Computed values

[r²SCAN] SiO2 (C2/m): calculated E_gap = 6.60 eV [experiment: SiO2 (α-quartz, P3121): band gap 8.9 eV]
[HSE06] double perovskite Ba2NiMoO6 (No. 225): calculated E_gap = 3.61 eV
[r²SCAN] IrGa2 (No. 63): calculated E_gap = 0.00 eV
[HSE06] Tl2HgSnTe4 (No. 121): calculated E_gap = 0.46 eV